First-principles data

Calculations on the Ba–Cu complex (Ba$_{\mathrm{Hf}}$–Cu$_{\mathrm{i}}$) in monoclinic hafnium oxide (charge 0, spin 1/2, about C1 symmetry, nucleus: Ba with 7 O at 2.35 to 2.62 Å, part of the defect, 3.13 Å from the atom with the most spin) with DD-PBE0 on HSE06 geometries (remark: the sign means little, as η is near 1) yield a quadrupole coupling constant eQV_zz/h of ¹³⁷Ba of -84.3 MHz.